Computed values

formula, symmetry, system, functional, density of states within about 0.2 eV of the Fermi level [states/eV per atom]
VMo2, P21/m, "(010) surface, 10.9 Å film", DFT-HSE06, 0.629